{"compound": "orthorhombic Sr2PdSi", "space_group": "Amm2", "method": "r2SCAN", "interband ε2 (0.5 eV)": 12, "interband ε2 (0.75 eV)": 6.7, "interband ε2 (1 eV)": 9.1, "interband ε2 (1.25 eV)": 17, "interband ε2 (1.5 eV)": 17, "interband ε2 (2 eV)": 11}
{"compound": "Cs2PaTeI5", "space_group": "I4mm", "method": "r2SCAN+rVV10", "nearest neighbours (Pa–Te) [Å]": 2.80, "nearest neighbours (Pa–I) [Å]": 2.99, "nearest neighbours (Cs–Te) [Å]": 4.13}
{"compound": "orthorhombic CrUSe3", "space_group": "Pnma", "method": "HSE06", "theoretical band gap [eV]": 0.24}
{"compound": "monoclinic CsAlSnF6", "space_group": "Cm", "method": "r2SCAN + SOC", "r2SCAN gap with the coupling [eV]": 4.93}